Simulation summary

C4H8Br2O2Zn (P21/c) / r²SCAN+rVV10 / electric field gradient V_zz at Zn -5.25 ×10²¹ V/m² / η_Q(Zn) 0.97 / absolute value of the nuclear quadrupole coupling constant of zinc 15.5 MHz / highest-frequency Zn NQR line 4.12 MHz
Ta2NiSe6 (C2/m) / r²SCAN+rVV10 / electric field gradient V_zz at Ni -9.14 ×10²¹ V/m² / η_Q(Ni) 0.17 / absolute value of the nuclear quadrupole coupling constant of nickel 35.8 MHz / highest-frequency Ni NQR line 18.0 MHz / electric field gradient V_zz at Ta -9.11 ×10²¹ V/m² / η_Q(Ta) 0.89